Calculated properties

Calculations on ordered CdS<sub>0.5</sub>Se<sub>0.5</sub> (space group I-42d, No. 122) with PET-OMAD-S+D3(BJ) (machine-learned potential) yield a mean atomic volume of 25.6 Å3/atom.